Relaxed structures from a DFT study of these cases:
- triethylaluminium adsorbed on a full inhibitor layer of butanethiol (bound by BuSH → C4H9S* + ½ H2; 6.1 per nm²) on bare W(110)
- the reaction AlEt3 → C6H14Al* + H* (by C-H scission; AlEt3 = triethylaluminium) at a full inhibitor layer of butanethiol (bound by BuSH → C4H9S* + ½ H2; 6.1 per nm²) on bare W(110)
- the reaction [C4H9S]* + AlEt3 → Et* + [C4H9S]AlEt2 (AlEt3 = triethylaluminium) at a full inhibitor layer of butanethiol (bound by BuSH → C4H9S* + ½ H2; 6.1 per nm²) on bare W(110)
- the reaction AlEt3 → AlEt2* + Et* (AlEt3 = triethylaluminium) at a full inhibitor layer of butanethiol (bound by BuSH → C4H9S* + ½ H2; 6.1 per nm²) on bare W(110)
- triethylaluminium adsorbed on a full inhibitor layer of butanethiol (bound by BuSH → C4H9S* + ½ H2; 6.1 per nm²), less one molecule per cell, on bare W(110)
- the reaction AlEt3 → C6H14Al* + H* (by C-H scission; AlEt3 = triethylaluminium) at a full inhibitor layer of butanethiol (bound by BuSH → C4H9S* + ½ H2; 6.1 per nm²), less one molecule per cell, on bare W(110)
- the reaction [C4H9S]* + AlEt3 → Et* + [C4H9S]AlEt2 (AlEt3 = triethylaluminium) at a full inhibitor layer of butanethiol (bound by BuSH → C4H9S* + ½ H2; 6.1 per nm²), less one molecule per cell, on bare W(110)

They can include metastable forms and reference structures, such as a clean host or a free molecule. Learned potentials proposed many of the starting structures, and made any amorphous part.

A slab (C32H72S8W84), relaxed in r2SCAN+rVV10 with the first 42 atoms held:
196
Lattice="12.9382 0 0 -5.9863 11.47 0 0 0 27.5" pbc="T T F"
W 3.862 0.273 6
W 11.586 0.819 6
W 6.373 1.365 6
W 1.159 1.912 6
W 8.883 2.458 6
W 3.669 3.004 6
W -1.545 3.55 6
W 6.179 4.096 6
W 0.965 4.643 6
W 8.69 5.189 6
W 3.476 5.735 6
W -1.738 6.281 6
W 5.986 6.827 6
W 0.772 7.374 6
W 8.497 7.92 6
W 3.283 8.466 6
W -1.931 9.012 6
W 5.793 9.558 6
W 0.579 10.104 6
W -4.635 10.651 6
W 3.09 11.197 6
W 0 0 8.235
W 7.724 0.546 8.235
W 2.51 1.092 8.235
W 10.235 1.639 8.235
W 5.021 2.185 8.235
W -0.193 2.731 8.235
W 7.531 3.277 8.235
W 2.317 3.823 8.235
W 10.042 4.37 8.235
W 4.828 4.916 8.235
W -0.386 5.462 8.235
W 7.338 6.008 8.235
W 2.124 6.554 8.235
W -3.09 7.101 8.235
W 4.635 7.647 8.235
W -0.579 8.193 8.235
W 7.145 8.739 8.235
W 1.931 9.285 8.235
W -3.283 9.832 8.235
W 4.441 10.378 8.235
W -0.772 10.924 8.235
W 8.852 2.476 10.424
W -4.621 10.636 10.449
W 3.863 0.271 10.454
W 11.589 0.826 10.474
W 6.371 1.357 10.457
W 1.162 1.914 10.516
W 3.678 2.999 10.457
W -1.532 3.559 10.5
W 6.163 4.105 10.458
W 0.946 4.617 10.503
W 8.691 5.188 10.454
W 3.462 5.733 10.495
W -1.741 6.281 10.468
W 5.979 6.827 10.469
W 0.777 7.364 10.494
W 8.49 7.914 10.453
W 3.284 8.474 10.465
W -1.915 9.001 10.453
W 5.789 9.565 10.497
W 0.583 10.099 10.47
W 3.096 11.192 10.482
W 7.724 0.558 12.623
W 2.555 1.065 12.635
W 10.14 1.646 12.572
W 5.023 2.168 12.634
W 7.526 3.278 12.646
W 4.809 4.93 12.64
W 7.321 6.006 12.647
W 2.157 6.622 12.605
W -3.106 7.091 12.644
W -0.547 8.188 12.645
W 7.159 8.715 12.635
W -3.257 9.8 12.624
W -0.255 2.638 12.733
W 10.004 4.392 12.653
W 4.627 7.656 12.701
W 1.94 9.286 12.703
W 4.467 10.394 12.672
W -0.762 10.91 12.658
W -5.891 11.362 12.697
W 2.328 3.778 12.764
W -0.439 5.463 12.783
S 11.536 0.916 14.334
S 0.629 4.044 14.441
S 4.121 3.481 14.51
S -1.564 6.968 14.541
S 6.309 7.251 14.487
S 0.816 10.657 14.502
S -4.057 11.048 14.556
S 8.937 3.429 14.665
H 3.837 0.598 15.652
H 6.702 1.276 15.696
H -1.316 9.094 15.675
H 5.743 4.708 15.813
H 8.003 5.386 15.792
H 6.901 9.203 15.799
C 7.197 0.33 15.939
H 8.277 0.493 15.908
H 8.138 7.934 15.88
C 2.798 0.463 15.966
H 2.331 1.449 16.026
C 4.701 4.447 16.013
C 8.793 4.675 16.043
H 4.107 5.365 16.017
C -1.081 8.074 15.989
C 7.065 8.135 15.957
C 11.229 1.237 16.145
H 9.742 5.218 16.058
H 0.006 7.982 16.069
H 10.161 1.039 16.239
H 11.377 2.311 16.278
C 0.877 3.827 16.261
H 1.953 3.941 16.396
H 0.6 2.794 16.474
H 6.242 10.877 16.634
H 0.359 5.836 16.716
H -0.969 4.702 16.9
C 12.055 0.389 17.085
C 0.105 4.836 17.077
H 0.103 0.841 17.222
H 5.185 2.746 17.221
C 6.458 7.629 17.248
H 5.375 7.803 17.236
H -2.85 7.978 17.201
H -2.668 10.288 17.245
H -0.332 11.03 17.21
H 3.518 3.24 17.348
C 4.539 3.629 17.278
C 8.55 3.935 17.348
H 6.586 6.543 17.307
H -1.824 6.573 17.339
C -1.802 7.663 17.259
H -4.35 10.748 17.335
C -3.336 11.155 17.26
C 0.749 11.209 17.255
H 9.192 3.046 17.383
H 7.522 3.554 17.367
H 1.217 10.228 17.404
H 3.571 10.811 17.539
H 4.704 9.629 18.166
H 6.531 1.596 18.324
C 11.346 0.202 18.432
C 7.055 0.642 18.444
H 8.121 0.891 18.437
H 2.313 1.452 18.43
H 6.973 9.368 18.406
C 4.269 10.611 18.355
C 2.934 0.549 18.485
H 3.971 0.903 18.453
C 4.848 4.429 18.541
H 5.897 4.741 18.528
H 4.26 5.355 18.531
H -0.099 7.931 18.543
H 8.161 8.091 18.471
C -1.154 8.229 18.52
C 7.082 8.281 18.478
H -1.149 9.322 18.477
C 0.409 4.731 18.572
C 8.825 4.777 18.588
H 9.869 5.108 18.564
H 8.225 5.693 18.561
H 1.496 4.771 18.72
H 10.921 1.159 18.756
H 0.253 2.567 18.793
H -1.248 3.442 19.092
H 0.003 5.615 19.071
C -0.163 3.48 19.225
H 6.091 11.393 19.198
H 3.692 10.555 19.28
C 6.68 0.016 19.781
C 4.555 3.648 19.816
C -1.851 7.766 19.794
C 6.478 7.789 19.787
H -2.907 8.049 19.79
H 5.403 7.986 19.82
C -3.321 11.3 19.799
H -0.379 11.287 19.838
H 5.138 2.724 19.859
H 9.176 3.115 19.937
H 3.499 3.368 19.868
H 7.515 3.699 19.944
C 8.559 4.017 19.881
H -1.81 6.679 19.895
H 6.617 6.711 19.904
H -2.695 10.411 19.899
H 1.21 10.533 19.924
H -4.363 10.974 19.858
H 0.042 3.458 20.297
H 6.943 0.669 20.616
H 6.935 8.28 20.648
H 2.865 0.476 20.657
H 4.791 4.234 20.706
H -1.392 8.203 20.684
H 8.777 4.627 20.761

A slab (C30H68S7W84), relaxed in r2SCAN+rVV10 with the first 42 atoms held:
189
Lattice="12.9382 0 0 -5.9863 11.47 0 0 0 30" pbc="T T F"
W 3.862 0.273 6
W 11.586 0.819 6
W 6.373 1.365 6
W 1.159 1.912 6
W 8.883 2.458 6
W 3.669 3.004 6
W -1.545 3.55 6
W 6.179 4.096 6
W 0.965 4.643 6
W 8.69 5.189 6
W 3.476 5.735 6
W -1.738 6.281 6
W 5.986 6.827 6
W 0.772 7.374 6
W 8.497 7.92 6
W 3.283 8.466 6
W -1.931 9.012 6
W 5.793 9.558 6
W 0.579 10.104 6
W -4.635 10.651 6
W 3.09 11.197 6
W 0 0 8.235
W 7.724 0.546 8.235
W 2.51 1.092 8.235
W 10.235 1.639 8.235
W 5.021 2.185 8.235
W -0.193 2.731 8.235
W 7.531 3.277 8.235
W 2.317 3.823 8.235
W 10.042 4.37 8.235
W 4.828 4.916 8.235
W -0.386 5.462 8.235
W 7.338 6.008 8.235
W 2.124 6.554 8.235
W -3.09 7.101 8.235
W 4.635 7.647 8.235
W -0.579 8.193 8.235
W 7.145 8.739 8.235
W 1.931 9.285 8.235
W -3.283 9.832 8.235
W 4.441 10.378 8.235
W -0.772 10.924 8.235
W 6.394 1.357 10.447
W 3.682 2.987 10.446
W -1.756 6.298 10.444
W 3.868 0.267 10.463
W 11.596 0.822 10.491
W 1.159 1.929 10.503
W 8.884 2.47 10.454
W -1.546 3.532 10.506
W 6.171 4.101 10.452
W 0.948 4.629 10.477
W 8.685 5.197 10.462
W 3.464 5.722 10.49
W 5.979 6.823 10.471
W 0.777 7.374 10.487
W 8.483 7.928 10.462
W 3.264 8.463 10.47
W -1.934 8.997 10.471
W 5.783 9.554 10.477
W 0.565 10.087 10.475
W -4.621 10.644 10.454
W 3.097 11.197 10.503
W 7.688 0.523 12.595
W 5.062 2.148 12.627
W 7.532 3.287 12.623
W 10.061 4.432 12.637
W 4.853 4.892 12.64
W -0.427 5.48 12.595
W 2.166 6.57 12.638
W 4.619 7.576 12.648
W 7.144 8.767 12.638
W -0.753 10.904 12.598
W 6.922 11.415 12.611
W 2.558 1.062 12.654
W 2.411 3.751 12.74
W 7.347 6.015 12.651
W -3.077 7.106 12.663
W -0.568 8.234 12.714
W 1.95 9.264 12.746
W -3.317 9.847 12.675
W 4.354 10.37 12.688
W 10.186 1.662 12.768
W -0.139 2.746 12.79
S 11.911 1.166 14.403
S 9.074 3.169 14.444
S 0.805 4.464 14.37
S 4.126 3.378 14.53
S 6.231 7.39 14.484
S -1.717 7.181 14.685
C 2.941 9.904 14.687
S -3.378 11.205 14.744
H 4.048 10.138 14.773
H 8.101 0.442 15.073
H 2.912 8.915 15.167
H 4.752 0.755 15.303
H -1.184 10.457 15.436
H 6.237 9.554 15.546
C 2.186 10.917 15.545
H 5.864 4.588 15.698
H 1.169 10.568 15.727
C -1.773 11.35 15.673
H -2.885 8.994 15.809
C 4.806 4.437 15.929
H 4.301 5.403 15.856
C 6.483 8.562 15.935
H 8.502 4.709 16.14
C 11.684 1.251 16.233
C 9.095 3.791 16.19
C 1.285 4.599 16.155
H 2.053 5.377 16.167
C -2.293 8.151 16.165
H 7.546 8.543 16.183
H 11.254 2.238 16.41
H 1.751 3.638 16.381
H 10.128 4.066 16.416
H 10.927 0.494 16.459
H 2.665 11.085 16.522
H 0.804 1.705 16.637
H 8.939 6.917 16.55
H 4.567 7.997 16.697
H -1.395 8.524 16.668
H -0.334 5.862 16.755
H 0.398 0.023 16.852
H 7.49 2.553 16.885
C 0.022 1.038 17.017
H 9.073 1.827 17.046
H -0.624 4.151 17.024
C 0.142 4.933 17.083
C -3.109 7.266 17.088
C 5.584 8.149 17.08
C 8.53 2.771 17.154
C -2.041 11.464 17.162
H 5.208 2.86 17.337
C 4.597 3.768 17.275
H 3.463 0.958 17.363
H 3.556 3.442 17.38
H -2.543 6.365 17.351
H 5.912 7.181 17.473
H -2.758 10.695 17.472
H 5.946 0.61 17.679
H 5.169 10.125 17.795
H -0.313 10.361 17.805
C -0.777 11.334 18.004
H -4.102 8.885 18.099
C 5.54 9.179 18.203
H 5.966 5.059 18.318
C 4.934 4.708 18.429
H 4.301 5.599 18.354
C -3.524 7.992 18.364
C -0.205 1.29 18.506
C 0.631 5.065 18.524
H -0.569 2.315 18.648
C 8.618 3.227 18.607
H 1.407 5.839 18.569
H 6.556 9.378 18.565
H 9.649 3.535 18.822
H 1.114 4.13 18.832
H 7.999 4.118 18.754
H 7.701 6.742 18.808
H 11.935 0.632 18.869
H -2.626 8.358 18.878
H 1.859 1.735 19.003
H 3.635 8.543 19.014
H 1.421 0.047 19.223
H -0.965 6.357 19.221
C 1.055 1.071 19.332
C 8.603 7.112 19.304
H 7.179 1.797 19.366
C 4.655 8.734 19.359
C 4.927 0.007 19.493
H 8.85 1.256 19.478
H -1.273 4.64 19.471
C -0.495 5.408 19.49
C 8.198 2.129 19.574
H 9.183 6.242 19.622
H 4.498 0.987 19.717
C 4.754 4.06 19.794
H 5.033 7.811 19.806
H -1.777 10.723 19.826
H 5.419 3.202 19.913
H 3.728 3.706 19.925
H 4.606 9.491 20.145
H -0.154 11.362 20.093
H 8.291 7.654 20.2
H 0.879 1.257 20.393
H -0.133 5.491 20.517
H 8.235 2.466 20.612
H 4.97 4.762 20.602

A molecule (AlC8H19S), relaxed in r2SCAN+rVV10:
29
AlC8H19S
C 2.369 2.305 2.782
C 2.017 2.13 1.312
C 0.527 1.906 1.095
C 0.127 1.734 -0.362
S 0.869 0.247 -1.159
H 3.438 2.47 2.921
H 1.841 3.157 3.217
H 2.093 1.418 3.357
H 2.57 1.286 0.892
H 2.329 3.015 0.746
H 0.2 1.029 1.666
H -0.029 2.762 1.498
H 0.474 2.583 -0.955
H -0.957 1.686 -0.462
Al -0.627 -1.292 -0.745
C 1.142 -3.234 -2.114
C -0.2 -3.088 -1.386
H 1.978 -2.949 -1.471
H 1.322 -4.259 -2.448
H 1.192 -2.59 -2.994
H -1.02 -3.42 -2.036
H -0.241 -3.774 -0.53
C -3.346 -0.26 -0.908
C -2.32 -0.791 0.11
H -2.984 0.634 -1.423
H -3.571 -1 -1.681
H -4.296 0.005 -0.435
H -2.737 -1.667 0.62
H -2.16 -0.042 0.893
